compound & symmetry & system & method & remark & result \\
\hline
Mo3Ru3Ga2 & R3m & - & HSE06 & - & calculated band gap 0.00 eV \\
Ba2Cu2Cd2O5 & C2/m & - & GAM & - & conduction-band effective mass 0.46 m_e \\
CrRu2ZnCd & Pmmn & lattice parameters set to CrRu2ZnGa values & PBEsol & - & mean nearest-neighbor separation 2.514 Å; mean bond length between the Cd site and its 14 nearest neighbours 2.812 Å \\
hexagonal lithium antimonide & P6_3/mmc & under biaxial strain of +1.2% in the (0001) plane & PET-MAD-S 1.6 (machine-learned potential) & - & strain-induced change in total energy 1.535 meV atom⁻¹; mean in-plane normal stress in the tension-positive convention 1.015 GPa \\
Hf4CrN4 & I4/m & on the lattice of Hf4TiN4 & HSE06 & - & net spin moment 0.20 μB per atom \\
Ti4PtNiAl6 & Imm2 & -0.5% biaxial strain in the (001) plane & HSE06 & - & calculated band gap 0.00 eV \\
Mn3AgAl4 & Pmmm & - & PBEsol & - & ΔEf -0.15 eV per atom \\
ordered TaMn2Ge0.5Si0.5 & P4/mmm & - & r2SCAN & doubtful: it relaxed to a cell whose proportions differ from the given one's by over 8%; without LO-TO splitting & top zone-centre optical mode 322 cm⁻¹ \\